Calculated properties

β-Ga2O3 (C2/m), Li on Ga's site next to Sn on Ga's site, charge -1, on the Ga site with 6 O at 1.94 to 2.07 Å, atom: Sn with 6 O at 1.97 to 2.15 Å, part of the defect / r2SCAN meta-GGA / Sn Bader charge q (ground state) 2.55 e
(2×1)-reconstructed Si(100) surface with one Si–OH and one Si–H per dimer, all Si–OH on the same side of the row, O atom (in CH2O; bonded to C, and to Si of the surface) of reacted HCHO (inserted into a surface Si-Si bond), coverage 0.85 × 10¹⁴ cm⁻² / r²SCAN+rVV10 (remark: the surface is metastable, as it has a lower form; other products may be lower) / interatomic distance between bonded O and C atoms 1.42 Å / oxygen–silicon bond distance to the surface 1.64 Å / vertical offset Δz from the highest non-H atom of the pre-adsorption surface -0.3 Å
gaseous WCp(CO)2, name: dicarbonyl(cyclopentadienyl)tungsten / binary-encounter-Bethe (BEB) theory on Hartree-Fock orbitals with an ωB97M-V threshold (remark: not checked against measurements; a ground state's spin is unsure) / total ionization cross section at an incident electron energy of 8 eV 0.169 Å²
Pbcn ZrO2 (010) slab in vacuum (6 cation layers), indexing cell 5.0 Å × 5.6 Å × 5.2 Å, H2O uptake of 1 per 26 Å² per side / HSE06 on r²SCAN+rVV10 geometries (remark: not checked against measurements; the Pbcn crystal isn't quite a minimum; it may have no barrier to the lower form; sensitive to the arrangement of H; only metastable; the k-mesh can miss a band edge) / bulk-referenced electron affinity (average of the two surfaces) 2.12 eV